DFT results

Formula  System  Method  Remark  Thermochemical threshold energy at 0 K [eV]
polar dissociation of an isolated WCl(NH2) molecule to W(NH2)⁺ and Cl⁻ by electron impact  -  CCSD(T)//ωB97X-D3(BJ)  not checked against measurements; a ground state's spin is unsure  7.89
the gas-phase dissociative ionization e⁻ + BH2(SiMe3) → BH2⁺ + SiMe3 + 2 e⁻  -  r2SCAN-D4//ωB97X-D3(BJ)  not checked against measurements  11.98
the gas-phase dissociative ionization e⁻ + CoOI2 → CoI2⁺ + O + 2 e⁻  -  r2SCAN-D4//ωB97X-D3(BJ)  not checked against measurements; a ground state's spin is unsure; an electronic state is unsure  11.34
gas-phase dissociative ionization e⁻ + Ir(CO)(PMe3) → Ir(CO) + PMe3⁺ + 2 e⁻  -  ωB97M-V//ωB97X-D3(BJ)  not checked against measurements  10.09
gas-phase DEA pathway of InF(NH2)2 with InF(NH2)⁻ as the ionic fragment and NH2 as the neutral fragment  -  ωB97M-V//ωB97X-D3(BJ)  not checked against measurements  0.60
the gas-phase ion-pair formation e⁻ + RhF6 → RhF5⁺ + F⁻ + e⁻  -  B2GP-PLYP-D3(BJ)//ωB97X-D3(BJ)  not checked against measurements  11.40
the gas-phase dissociative electron attachment e⁻ + MoMe6 → MoMe5⁻ + CH3  -  r2SCAN-D4//ωB97X-D3(BJ)  not checked against measurements  -0.16
the gas-phase dissociative ionization e⁻ + Mg(NMe2)2 → Mg(NMe2) + NMe2⁺ + 2 e⁻  -  r2SCAN-D4//ωB97X-D3(BJ)  not checked against measurements; a ground state's spin is unsure; the ion is taken intact, though it has a lower isomer  11.16
ion-pair process e⁻ + Ru(CO)4(NH3) → [Ru(CO)3(NH3)]⁻ + [CO]⁺ + e⁻ (gas phase)  -  PBE0-D3(BJ)//ωB97X-D3(BJ)  not checked against measurements  14.58
dissociative electron capture by gaseous TaH2Cl2 to give TaH2Cl⁻ and atomic chlorine  -  CCSD(T)//ωB97X-D3(BJ)  not checked against measurements; a ground state's spin is unsure  3.97
gas-phase dissociative ionization e⁻ + V(OiPr)2 → V(OiPr)⁺ + OiPr + 2 e⁻  -  r2SCAN-D4//ωB97X-D3(BJ)  not checked against measurements  11.04
gas-phase dissociative electron attachment e⁻ + AsH2(NEtMe) → AsH2 + NEtMe⁻  -  PBE0-D3(BJ)//ωB97X-D3(BJ)  not checked against measurements  1.64
gas-phase DI channel e⁻ + YH3 → 2e⁻ + YH2⁺ + H  -  B2GP-PLYP-D3(BJ)//ωB97X-D3(BJ)  not checked against measurements  9.16
gas-phase DI channel e⁻ + WO2I → 2e⁻ + WO2⁺ + I  -  PBE0-D3(BJ)//ωB97X-D3(BJ)  not checked against measurements  12.24
the gas-phase dissociative ionization e⁻ + nPrSH → C2H5 + CH2SH⁺ + 2 e⁻  parent molecule: 1-propanethiol  B2GP-PLYP-D3(BJ)//ωB97X-D3(BJ)  not checked against measurements  10.92
gas-phase reaction of W(NH2) with a free electron to produce W and the NH2⁻ anion  -  CCSD(T)//ωB97X-D3(BJ)  not checked against measurements; includes a large, rough spin-orbit shift; a ground state's spin is unsure  3.08
gas-phase dissociative electron attachment e⁻ + ZrCl3(OtBu) → ZrCl2(OtBu) + Cl⁻  -  r2SCAN-D4//ωB97X-D3(BJ)  not checked against measurements  1.48
gas-phase ion-pair formation e⁻ + TaF5(thf) → TaF5⁻ + THF⁺ + e⁻  thf: tetrahydrofuran  B2GP-PLYP-D3(BJ)//ωB97X-D3(BJ)  not checked against measurements  9.62
gas-phase dissociative ionization e⁻ + IrCp(C2H4) → Ir(C2H4) + Cp⁺ + 2 e⁻  -  B2GP-PLYP-D3(BJ)//ωB97X-D3(BJ)  not checked against measurements  12.23
the gas-phase dissociative ionization e⁻ + NiS → Ni + S⁺ + 2 e⁻  -  ωB97M-V//ωB97X-D3(BJ)  not checked against measurements  13.71
the gas-phase dissociative electron attachment e⁻ + IrBr(CO) → Ir(CO)⁻ + Br  -  r2SCAN-D4//ωB97X-D3(BJ)  not checked against measurements  1.72
dissociative electron capture by gaseous InHI to give InH⁻ and atomic iodine  -  r2SCAN-D4//ωB97X-D3(BJ)  not checked against measurements  1.39
gas-phase dissociative electron attachment e⁻ + n-C4F9 → CF3CF2CF2CF + F⁻  parent molecule: nonafluorobutyl radical  PBE0-D3(BJ)//ωB97X-D3(BJ)  not checked against measurements  1.76
the gas-phase dissociative electron attachment e⁻ + CF2ClI → CF2Cl⁻ + I  -  r2SCAN-D4//ωB97X-D3(BJ)  not checked against measurements  0.07